DFT results

When *CH₂CH → *C₂H₂ + *H on the Ni/Si-terminated NiSi(111) facet is calculated with r2SCAN+rVV10//rev-vdW-DF2 (remark: not checked against measurements), the energy change of the surface reaction, each species adsorbed on its own is 0.15 eV.

When RuO₄ on clean Ta(110) (coverage 0.81 per nm², reacted: split into RuO (on Ta) and 3 × O (on Ta), 3 Ru-O bonds opened) is calculated with r2SCAN+rVV10, the summed Bader charge over the original adsorbate atoms is -5.18 e and the adsorbate-induced work-function shift, Δφ is -0.46 eV.

We ran r2SCAN-D4//ωB97X-D3(BJ) on gaseous Ru(CO)(PMe3) (name: carbonyl(trimethylphosphine)ruthenium) (remark: not checked against measurements; a ground state's spin is unsure) and found that its IP_vert is 6.04 eV, its adiabatic ionisation potential (AIP) is 5.89 eV, its electron affinity (vertical) is 0.42 eV and its EA (adiabatic) is 0.67 eV.

When w-ZnO:Cd with Cd at 8.33% of cation sites (no applied stress, one SQS realization with cell contents Zn₄₄Cd₄O₄₈) is calculated with r2SCAN+rVV10 (remark: not checked against measurements), the square of the thickness-mode electromechanical coupling factor k_t is 9.3 %.

We ran r2SCAN-D4//ωB97X-D3(BJ) on dissociative ionization of gaseous PbOCl into PbO + Cl⁺ + 2 e⁻ by electron impact (remark: not checked against measurements) and found that its thermochemical reaction threshold ΔE(0 K) is 15.13 eV.

When the gas-phase reaction ScCl3(NCMe) → ScCl3 + MeCN (NCMe: acetonitrile) is calculated with a collision-limit estimate on r2SCAN-D4//PBE0-D3(BJ) (remark: not checked against measurements), the upper limit of log10 k∞ (k∞ in s⁻¹) at 200 °C is 2.5, the upper limit of log10 k∞ (k∞ in s⁻¹) at 300 °C is 5.1 and the upper limit of log10 k∞ (k∞ in s⁻¹) at 400 °C is 6.9.

When an O vacancy with added NH near the interface of Si4O5N2 on Si(001) (0.3 Å from interface 1 on the amorphous Si₄O₅N₂ side) is calculated with HISS (remark: one site in one model; shallow levels aren't counted), the stable charge q for E_V ≤ E_F ≤ E_C of Si is 0.00 e.

When Al(CH3)Br2 adsorbed on Al-terminated Al3Ta(110) is calculated with RPBE//rev-vdW-DF2 (remark: the same calculation in rev-vdW-DF2 missed its lab check), the energy of adsorption (negative = exothermic) is -1.19 eV and the reaction energy to form it from solid aluminum and gaseous HBr, CH₄ and H₂ is -2.61 eV.